DFT results

* tantalum bromide (TaBr5) (space group Pnma, orthorhombic): rev-vdW-DF2 shortest bromine-tantalum distance 2.431 Å